compound & symmetry & case & functional & remark & result \\
\hline
hexagonal Ti₄SiC₂As & No. 187 & (112̄0) face, 4.6 Å thick & DFT (LDA) & - & density of states within about 0.2 eV of the Fermi level 0.550 states/eV per atom \\
trigonal Fe₅Ge & No. 164 & (112̄0) face, 6.0 Å thick & SOGGA & - & density of states within about 0.2 eV of the Fermi level 0.945 states/eV per atom; spin polarisation near the Fermi level -26.51 %; largest spin moment on one atom 2.521 μB \\
PdAu2Cu2Zn2 & - & (001) film, about 12 Å thick (on the ordered crystal's own axes) & DFT-r2SCAN & doubtful & density of states within about 0.2 eV of the Fermi level 0.294 states/eV per atom \\
trigonal BaSrPt & No. 156 & - & DFT-HSE06 & - & density of states within about 0.2 eV of the Fermi level 0.354 states/eV per atom \\
Ti3Nb3GeSi2 & - & (10-10) film, about 12 Å thick (on the ordered crystal's own axes), with Pb for the outermost Si & DFT-PBEsol & - & density of states within about 0.2 eV of the Fermi level 0.811 states/eV per atom \\
VCuAl & - & film with its surfaces parallel to the (001) planes, with a thickness of about 8 Å & rev-vdW-DF2+SOC & - & density of states within about 0.2 eV of the Fermi level 0.604 states/eV per atom \\
W3Mo2Ni & Amm2 & (110) surface, 7.8 Å film & HISS & - & density of states within about 0.2 eV of the Fermi level 0.574 states/eV per atom \\
Zr₆Ga₂Al & - & film with its surfaces parallel to the (101̄0) planes, thickness ≈ 13 Å, indices referred to the ordered cell, Si substituted for the outermost Ga & DFT-PBEsol & - & density of states within about 0.2 eV of the Fermi level 1.254 states/eV per atom \\
Ti₅MoMn₆ & - & film with its surfaces parallel to the (001) planes, approx. thickness: 12 Å, orientation: {110} (parent cubic basis) & SOGGA & - & density of states within about 0.2 eV of the Fermi level 1.065 states/eV per atom; spin polarisation near the Fermi level -23.60 %; largest spin moment on one atom 1.749 μB \\
rhombohedral Ag₇Cu₂ & No. 148 & - & vdW-DF2 & - & density of states within about 0.2 eV of the Fermi level 0.257 states/eV per atom \\
NbW4 & C2/m & (110) surface, 8.5 Å film & optB88-vdW & - & density of states within about 0.2 eV of the Fermi level 0.823 states/eV per atom \\
orthorhombic IrIn₃ & No. 62 & (1 1 0) face, 8.3 Å thick & DFT-r2SCAN & - & density of states within about 0.2 eV of the Fermi level 0.388 states/eV per atom \\
trigonal platinum monoboride (PtB) & No. 164 & (112̄0) face, 7.7 Å thick & MGGAC & - & density of states within about 0.2 eV of the Fermi level 0.222 states/eV per atom \\
Y3Co2Ni & P4/mmm & (110) surface, 7.0 Å film & DFT-HSE06 & - & density of states within about 0.2 eV of the Fermi level 0.592 states/eV per atom; spin polarisation near the Fermi level -19.48 %; largest spin moment on one atom 1.742 μB \\
orthorhombic ordered MoSi₁.₅Ge₀.₅ & No. 38 & (0 1 0) face, 4.6 Å thick & DFT-PBEsol & - & density of states within about 0.2 eV of the Fermi level 0.688 states/eV per atom \\
orthorhombic Cr₅MnRh₆ & No. 65 & (0 1 0) face, 16.9 Å thick & DFT-PBEsol & not the ground state; doubtful & density of states within about 0.2 eV of the Fermi level 1.109 states/eV per atom; spin polarisation near the Fermi level 9.83 %; largest spin moment on one atom 3.010 μB \\
La5NS4 & R-3m & (11-20) surface, 4.0 Å film & r2SCAN+SOC & - & density of states within about 0.2 eV of the Fermi level 0.922 states/eV per atom \\
monoclinic BaAgF₆ & No. 12 & (0 1 0) face, 7.7 Å thick & DFT-PBEsol & - & density of states within about 0.2 eV of the Fermi level 0.322 states/eV per atom \\
orthorhombic ZrAg₄ & No. 71 & - & HISS & - & density of states within about 0.2 eV of the Fermi level 0.361 states/eV per atom \\
tetragonal LaRhAgGa₂ & No. 129 & (1 0 0) face, 8.6 Å thick & r2SCAN+D3(BJ)-ATM+SOC & - & density of states within about 0.2 eV of the Fermi level 0.655 states/eV per atom \\
orthorhombic VNi₃ & No. 59 & (1 0 0) face, 8.1 Å thick & HSE12 & - & density of states within about 0.2 eV of the Fermi level 0.465 states/eV per atom \\
tetragonal Ti₂CO & No. 141 & - & vdW-DF2 & - & density of states within about 0.2 eV of the Fermi level 0.405 states/eV per atom \\
tetragonal MgLa₂Co₂ & No. 127 & (1 0 0) face, 10.9 Å thick & DFT-r2SCAN & - & density of states within about 0.2 eV of the Fermi level 0.713 states/eV per atom \\
orthorhombic Ti₂Pd₃ & No. 63 & (1 0 0) face, 7.0 Å thick & vdW-DF2 & - & density of states within about 0.2 eV of the Fermi level 1.367 states/eV per atom \\